First-principles data

VCo3Pt12 in P4/mmm
functional: DFT (r2SCAN)
mean atomic volume: 14.6 Å3/atom

Pu₃I₃Cl₅ in #189
functional: r²SCAN+U
mean atomic volume: 37.8 Å3/atom